Computed values

Crystal; Space group; Case; Method; Remark; Result
wadsleyite (Mg2SiO4); Imma; holes; r²SCAN with spin–orbit coupling; -; "highest power factor over relaxation time (300 K) 15 ×10¹⁰ W/(m K² s); highest power factor over relaxation time (600 K) 17 ×10¹⁰ W/(m K² s); highest power factor over relaxation time (900 K) 17 ×10¹⁰ W/(m K² s)"
NaZn2HP2O8; P-1, No. 2; holes; HSE06 with spin–orbit coupling; The holes are so heavy that they may hop rather than move in bands, which the calculation assumes; "highest power factor over relaxation time (300 K) 5.3 ×10¹⁰ W/(m K² s); highest power factor over relaxation time (600 K) 6.2 ×10¹⁰ W/(m K² s); highest power factor over relaxation time (900 K) 6.8 ×10¹⁰ W/(m K² s)"
Sr3TeSe2; Immm; electrons; HSE06 with spin–orbit coupling; -; "highest power factor over relaxation time (300 K) 10 ×10¹⁰ W/(m K² s); highest power factor over relaxation time (600 K) 27 ×10¹⁰ W/(m K² s); highest power factor over relaxation time (900 K) 46 ×10¹⁰ W/(m K² s)"
Mg2TeSe; Cm, No. 8; CB electrons; HSE06 with spin–orbit coupling; -; "highest power factor over relaxation time (with a coefficient of at least 100 microvolt per K, 300 K) 1.8 ×10¹⁰ W/(m K² s); highest power factor over relaxation time (with a coefficient of at least 100 microvolt per K, 600 K) 5.1 ×10¹⁰ W/(m K² s); highest power factor over relaxation time (with a coefficient of at least 100 microvolt per K, 900 K) 21 ×10¹⁰ W/(m K² s)"
InAgGeSe4; I-4, No. 82; holes; HSE06 with spin–orbit coupling; -; "highest power factor over relaxation time (300 K) 12 ×10¹⁰ W/(m K² s); highest power factor over relaxation time (600 K) 34 ×10¹⁰ W/(m K² s); highest power factor over relaxation time (900 K) 48 ×10¹⁰ W/(m K² s)"
Mg5ZnO6; C2/m; holes; HSE06 with spin–orbit coupling; -; highest power factor over relaxation time (with a coefficient of at least 100 microvolt per K, 300 K) 8.0 ×10¹⁰ W/(m K² s)
K2OHBr; P21/m, No. 11; CB electrons; r²SCAN with spin–orbit coupling; -; "highest power factor over relaxation time (300 K) 2.7 ×10¹⁰ W/(m K² s); highest power factor over relaxation time (600 K) 7.5 ×10¹⁰ W/(m K² s); highest power factor over relaxation time (900 K) 14 ×10¹⁰ W/(m K² s)"
Nb2Sr4O9; P63/m, No. 176; holes; r²SCAN with spin–orbit coupling; The holes are so heavy that they may hop rather than move in bands, which the calculation assumes; "highest power factor over relaxation time (300 K) 12 ×10¹⁰ W/(m K² s); highest power factor over relaxation time (600 K) 12 ×10¹⁰ W/(m K² s); highest power factor over relaxation time (900 K) 12 ×10¹⁰ W/(m K² s)"
α-Sn2P2O7; -; holes; r²SCAN with spin–orbit coupling; -; "highest power factor over relaxation time (300 K) 14 ×10¹⁰ W/(m K² s); highest power factor over relaxation time (600 K) 27 ×10¹⁰ W/(m K² s); highest power factor over relaxation time (900 K) 32 ×10¹⁰ W/(m K² s)"
BiIrAs; P21/c, No. 14; holes; r²SCAN with spin–orbit coupling; The undoped crystal's own electrons and holes change the coefficient by 10 μV/K or more up to 10¹⁸ per cm³ at 300 K, up to 10²⁰ at 600 K and up to 10²⁰ at 900 K, and the second set's often at heavier doping and lower temperature too. Those values hang on the gap, and on giving electrons and holes the same relaxation time. r2SCAN usually makes a gap too narrow. HSE06 gives these bands a gap of 0.35 eV; highest power factor over relaxation time (with a coefficient of at least 100 microvolt per K, 300 K) 12 ×10¹⁰ W/(m K² s)
MgP2; Cmce; holes; r²SCAN with spin–orbit coupling; The undoped crystal's own electrons and holes change the coefficient by 10 μV/K or more up to 10¹⁸ per cm³ at 900 K, and the second set's often at heavier doping and lower temperature too. Those values hang on the gap, and on giving electrons and holes the same relaxation time. r2SCAN usually makes a gap too narrow. HSE06 gives these bands a gap of 1.31 eV; highest power factor over relaxation time (with a coefficient of at least 100 microvolt per K, 600 K) 15 ×10¹⁰ W/(m K² s)
AlSr2BaO4F; I4/mcm, No. 140; holes; r²SCAN with spin–orbit coupling; -; "highest power factor over relaxation time (300 K) 16 ×10¹⁰ W/(m K² s); highest power factor over relaxation time (600 K) 29 ×10¹⁰ W/(m K² s); highest power factor over relaxation time (900 K) 33 ×10¹⁰ W/(m K² s)"
PtSe; P42/mmc, No. 131; CB electrons; HSE06 with spin–orbit coupling; -; "highest power factor over relaxation time (with a coefficient of at least 100 microvolt per K, 300 K) 4.0 ×10¹⁰ W/(m K² s); highest power factor over relaxation time (with a coefficient of at least 100 microvolt per K, 600 K) 27 ×10¹⁰ W/(m K² s)"
SrZrN2; R-3m; holes; r²SCAN with spin–orbit coupling; The undoped crystal's own electrons and holes change the coefficient by 10 μV/K or more up to 10¹⁸ per cm³ at 600 K and up to 10¹⁹ at 900 K, and the second set's often at heavier doping and lower temperature too. Those values, of which some even have their sign reversed, hang on the gap, and on giving electrons and holes the same relaxation time. r2SCAN usually makes a gap too narrow. HSE06 gives these bands a gap of 1.15 eV; "highest power factor over relaxation time (300 K) 7.9 ×10¹⁰ W/(m K² s); highest power factor over relaxation time (600 K) 35 ×10¹⁰ W/(m K² s); highest power factor over relaxation time (900 K) 74 ×10¹⁰ W/(m K² s)"
Bi2Rh; P-1, No. 2; CB electrons; HSE06 with spin–orbit coupling; -; "highest power factor over relaxation time (300 K) 3.0 ×10¹⁰ W/(m K² s); highest power factor over relaxation time (600 K) 6.6 ×10¹⁰ W/(m K² s); highest power factor over relaxation time (900 K) 6.5 ×10¹⁰ W/(m K² s)"
NbCu2NaS4; Ama2, No. 40; holes; r²SCAN with spin–orbit coupling; -; "highest power factor over relaxation time (300 K) 17 ×10¹⁰ W/(m K² s); highest power factor over relaxation time (600 K) 28 ×10¹⁰ W/(m K² s); highest power factor over relaxation time (900 K) 31 ×10¹⁰ W/(m K² s)"
Ba3LaScS6; R-3c; electrons; r²SCAN with spin–orbit coupling; -; "highest power factor over relaxation time (300 K) 20 ×10¹⁰ W/(m K² s); highest power factor over relaxation time (600 K) 25 ×10¹⁰ W/(m K² s); highest power factor over relaxation time (900 K) 24 ×10¹⁰ W/(m K² s)"
AlAgGe2O6; C2/c, No. 15; holes; HSE06 with spin–orbit coupling; -; "highest power factor over relaxation time (300 K) 5.8 ×10¹⁰ W/(m K² s); highest power factor over relaxation time (600 K) 8.0 ×10¹⁰ W/(m K² s); highest power factor over relaxation time (900 K) 7.7 ×10¹⁰ W/(m K² s)"
Y2GeTaN5; Cmc21; holes; r²SCAN with spin–orbit coupling; The undoped crystal's own electrons and holes change the coefficient by 10 μV/K or more up to 10¹⁸ per cm³ at 600 K and up to 10¹⁹ at 900 K, and the second set's often at heavier doping and lower temperature too. Those values, of which some even have their sign reversed, hang on the gap, and on giving electrons and holes the same relaxation time. r2SCAN usually makes a gap too narrow. HSE06 gives these bands a gap of 1.14 eV; "highest power factor over relaxation time (300 K) 5.7 ×10¹⁰ W/(m K² s); highest power factor over relaxation time (600 K) 16 ×10¹⁰ W/(m K² s); highest power factor over relaxation time (900 K) 24 ×10¹⁰ W/(m K² s)"
SnBS3; P21/c, No. 14; CB electrons; r²SCAN with spin–orbit coupling; -; "highest power factor over relaxation time (300 K) 11 ×10¹⁰ W/(m K² s); highest power factor over relaxation time (600 K) 28 ×10¹⁰ W/(m K² s); highest power factor over relaxation time (900 K) 39 ×10¹⁰ W/(m K² s)"
InSiTe3; P-31m, No. 162; holes; HSE06 with spin–orbit coupling; -; "highest power factor over relaxation time (300 K) 15 ×10¹⁰ W/(m K² s); highest power factor over relaxation time (600 K) 36 ×10¹⁰ W/(m K² s); highest power factor over relaxation time (900 K) 51 ×10¹⁰ W/(m K² s)"
claudetite II (As2O3); -; holes; HSE06 with spin–orbit coupling; -; "highest power factor over relaxation time (300 K) 5.2 ×10¹⁰ W/(m K² s); highest power factor over relaxation time (600 K) 13 ×10¹⁰ W/(m K² s); highest power factor over relaxation time (900 K) 20 ×10¹⁰ W/(m K² s)"
CaZnS2O8; C2/m, No. 12; holes; r²SCAN with spin–orbit coupling; -; "highest power factor over relaxation time (300 K) 11 ×10¹⁰ W/(m K² s); highest power factor over relaxation time (600 K) 28 ×10¹⁰ W/(m K² s); highest power factor over relaxation time (900 K) 34 ×10¹⁰ W/(m K² s)"
Ag2BaGeSe4; I222, No. 23; CB electrons; r²SCAN with spin–orbit coupling; The undoped crystal's own electrons and holes change the coefficient by 10 μV/K or more up to 10¹⁸ per cm³ at 600 K and up to 10¹⁹ at 900 K, and the second set's often at heavier doping and lower temperature too. Those values hang on the gap, and on giving electrons and holes the same relaxation time. r2SCAN usually makes a gap too narrow. HSE06 gives these bands a gap of 0.93 eV; "highest power factor over relaxation time (with a coefficient of at least 100 microvolt per K, 300 K) 3.8 ×10¹⁰ W/(m K² s); highest power factor over relaxation time (with a coefficient of at least 100 microvolt per K, 600 K) 12 ×10¹⁰ W/(m K² s)"
CsZn2BO3Cl2; R32, No. 155; holes; HSE06 with spin–orbit coupling; -; "highest power factor over relaxation time (300 K) 12 ×10¹⁰ W/(m K² s); highest power factor over relaxation time (600 K) 18 ×10¹⁰ W/(m K² s); highest power factor over relaxation time (900 K) 19 ×10¹⁰ W/(m K² s)"
Ba4SrTe5; R-3m; electrons; r²SCAN with spin–orbit coupling; -; "highest power factor over relaxation time (300 K) 9.9 ×10¹⁰ W/(m K² s); highest power factor over relaxation time (600 K) 22 ×10¹⁰ W/(m K² s); highest power factor over relaxation time (900 K) 40 ×10¹⁰ W/(m K² s)"
defect chalcopyrite Al2ZnTe4; -; CB electrons; HSE06 with spin–orbit coupling; -; "highest power factor over relaxation time (with a coefficient of at least 100 microvolt per K, 300 K) 9.6 ×10¹⁰ W/(m K² s); highest power factor over relaxation time (with a coefficient of at least 100 microvolt per K, 600 K) 40 ×10¹⁰ W/(m K² s)"
Mg3Te2Se; Cc; holes; HSE06 with spin–orbit coupling; -; "highest power factor over relaxation time (300 K) 9.3 ×10¹⁰ W/(m K² s); highest power factor over relaxation time (600 K) 21 ×10¹⁰ W/(m K² s); highest power factor over relaxation time (900 K) 26 ×10¹⁰ W/(m K² s)"
HgBaS2; Pmc21, No. 26; holes; r²SCAN with spin–orbit coupling; -; "highest power factor over relaxation time (300 K) 7.2 ×10¹⁰ W/(m K² s); highest power factor over relaxation time (600 K) 14 ×10¹⁰ W/(m K² s); highest power factor over relaxation time (900 K) 21 ×10¹⁰ W/(m K² s)"
Zn2SiTe4; I-42m, No. 121; CB electrons; r²SCAN with spin–orbit coupling; -; "highest power factor over relaxation time (300 K) 4.9 ×10¹⁰ W/(m K² s); highest power factor over relaxation time (600 K) 18 ×10¹⁰ W/(m K² s); highest power factor over relaxation time (900 K) 32 ×10¹⁰ W/(m K² s)"
Sr2CaWO6; Fm-3m; holes; r²SCAN with spin–orbit coupling; -; "highest power factor over relaxation time (300 K) 32 ×10¹⁰ W/(m K² s); highest power factor over relaxation time (600 K) 58 ×10¹⁰ W/(m K² s); highest power factor over relaxation time (900 K) 68 ×10¹⁰ W/(m K² s)"
Cu2SrGeSe4; Ama2, No. 40; CB electrons; r²SCAN with spin–orbit coupling; The undoped crystal's own electrons and holes change the coefficient by 10 μV/K or more up to 10¹⁸ per cm³ at 900 K, and the second set's often at heavier doping and lower temperature too. Those values hang on the gap, and on giving electrons and holes the same relaxation time. r2SCAN usually makes a gap too narrow. HSE06 gives these bands a gap of 1.70 eV; "highest power factor over relaxation time (300 K) 7.5 ×10¹⁰ W/(m K² s); highest power factor over relaxation time (600 K) 19 ×10¹⁰ W/(m K² s); highest power factor over relaxation time (900 K) 27 ×10¹⁰ W/(m K² s)"